First-principles data

According to hybrid DFT (HSE06), the (112̄0) face of ScInN₂ (R3̄m) (8.2 Å slab) has a CBM depth below vacuum of 3.39 eV.

At the DFT (PBE) level, the (010) face of Sb₄SeTe₅ (C2/m) (4.2 Å slab) shows a CBM depth below vacuum of 3.36 eV.